Simulation summary

We ran r²SCAN+rVV10 on the SnCuTi (11-20) surface (space group P6_3mc, #186) and found that its work function is 4.48 eV.

We ran r²SCAN on the In3Zr2Sc3 (21-30) surface (space group P6_3/mcm, #193) and found that its work function is 3.88 eV.

When the TlEr3S (111) surface (space group Pnma, #62) is calculated with r²SCAN, the work function is 2.99 eV.

When the (111) surface of Pd2NbAl (space group Fm-3m) is calculated with r²SCAN, the work function is 4.63 eV.